DFT results

Q: What does r2SCAN-D4//ωB97X-D3(BJ) give for gaseous Co(EtCp)2 (name: bis(ethylcyclopentadienyl)cobalt)?
A: The electronic energy of the quartet relative to the doublet is 0.66 eV.

Q: What does B2GP-PLYP-D3(BJ)//ωB97X-D3(BJ) give for gaseous Hf(MeCp)Me⁻ (doublet, anion of: methyl(methylcyclopentadienyl)hafnium) (remark: spin-contaminated)?
A: The electronic energy of the quartet relative to the doublet is 0.54 eV.

Task: estimate the ωB97M-V//ωB97X-D3(BJ) result for gaseous MoOCl(NMe2)⁻ (doublet, anion of: chloro(dimethylamido)oxomolybdenum).
Answer: electronic energy of the quartet relative to the doublet 0.25 eV

Q: What does ωB97M-V//ωB97X-D3(BJ) give for gaseous Mo(O)HCl⁻ (doublet, anion of: chlorohydridooxomolybdenum)?
A: The electronic energy of the quartet relative to the doublet is 0.23 eV.